{"formula": "SiO2 on strained Si0.5Ge0.5(001) lattice-matched in plane to Si", "case": "interstitial H (charge 0; spin moment 1 μB; 1.8 Å into the amorphous SiO2 from the interface; nearest its centre are H at 0.0 Å, Si at 1.5 Å and O at 2.5 Å) in a stack", "xc": "PBEsol on HSE06 geometries", "remark": "atoms' shifts narrowly missed their lab check; one small model of the interface; the alloy is an ordered stand-in", "initial-state shift in the 2p binding energy of one silicon atom caused by the defect centered 3.8 Å away [eV]": 0.14}
{"formula": "SiO2 on (110) silicon", "case": "Si dangling bond (backed by two O and one Si) with added Cl (charge 0; 1.8 Å into the amorphous SiO2 from the interface; nearest its centre are Cl at 1.0 Å, Si at 1.0 Å and O at 2.1 Å) in a stack", "xc": "PBEsol on HSE06 geometries", "remark": "atoms' shifts narrowly missed their lab check; one small model of the interface", "change in Si 2p binding energy on introducing the defect (initial-state model, single atom, higher in value of 2 kinds of site 3.9 Å from the defect centre) [eV]": 0.06, "initial-state shift in the 1s binding energy of one oxygen atom caused by the defect centered 4.1 Å away [eV]": -0.01, "initial-state shift in the 2p binding energy of one silicon atom caused by the defect centered 4.2 Å away [eV]": -0.02, "initial-state shift in the 1s binding energy of one oxygen atom caused by the defect centered 4.3 Å away [eV]": 0.01, "initial-state shift in the 1s binding energy of one oxygen atom caused by the defect centered 4.4 Å away [eV]": 0.08}
{"formula": "SiO2/4H-SiC(1-100) interface", "case": "Si dangling bond (backed by three C) (charge -1; at the interface; nearest its centre are Si at 0.0 Å, C at 2.0 Å and C at 2.0 Å) in a stack", "xc": "PBEsol on HSE06 geometries", "remark": "atoms' shifts narrowly missed their lab check; one small model of the interface", "defect-induced ΔEB(Si 2p) (initial state, averaged over 2 atoms 3.3 Å from the defect center) [eV]": -0.61, "change in O 1s binding energy on introducing the defect (initial-state model, 2-atom average for the lower-valued of 2 kinds of site 3.3 Å from the defect centre) [eV]": -0.54, "change in O 1s binding energy on introducing the defect (initial-state model, single atom, higher in value of 2 kinds of site 3.3 Å from the defect centre) [eV]": -0.49, "initial-state shift in the 1s binding energy of one oxygen atom caused by the defect centered 3.4 Å away [eV]": -0.53}
{"formula": "Hf0.5Zr0.5O2/SiO2 on Si(001)", "case": "Si dangling bond (backed by two Si and one O) (charge +1; 1.0 Å into the Si from the Si/SiO2 interface at the channel's lower face; nearest its centre are Si at 0.0 Å, O at 1.6 Å and Si at 2.3 Å) in a stack", "xc": "PBEsol on HSE06 geometries", "remark": "atoms' shifts narrowly missed their lab check; one small model of the interface", "initial-state shift in the 2p binding energy of one silicon atom caused by the defect centered 3.7 Å away [eV]": 0.30, "defect-induced ΔEB(Si 2p) (initial state, averaged over 2 atoms 3.8 Å from the defect center) [eV]": 0.30, "initial-state shift in the 2p binding energy of one silicon atom caused by the defect centered 3.9 Å away [eV]": 0.29, "initial-state shift in the 2p binding energy of one silicon atom caused by the defect centered 4.0 Å away [eV]": 0.26, "initial-state shift in the 2p binding energy of one silicon atom caused by the defect centered 4.1 Å away [eV]": 0.35, "initial-state shift in the 1s binding energy of one oxygen atom caused by the defect centered 4.1 Å away [eV]": 0.25}
{"formula": "HfO2 on (001) silicon", "case": "O vacancy with added F (charge +1; 0.5 Å into the amorphous HfO2 from the interface; nearest its centre are F at 0.0 Å, Si at 1.7 Å and O at 2.5 Å) in a stack", "xc": "PBEsol on HSE06 geometries", "remark": "atoms' shifts narrowly missed their lab check; one small model of the interface", "initial-state shift in the 2p binding energy of one silicon atom caused by the defect centered 1.7 Å away [eV]": 0.15, "initial-state shift in the 1s binding energy of one oxygen atom caused by the defect centered 2.5 Å away [eV]": -0.16, "initial-state shift in the 4f binding energy of one hafnium atom caused by the defect centered 2.7 Å away [eV]": 0.03, "initial-state shift in the 1s binding energy of one oxygen atom caused by the defect centered 3.0 Å away [eV]": 0.31, "initial-state shift in the 2p binding energy of one silicon atom caused by the defect centered 3.1 Å away [eV]": 0.48, "initial-state shift in the 1s binding energy of one oxygen atom caused by the defect centered 3.2 Å away [eV]": 0.18}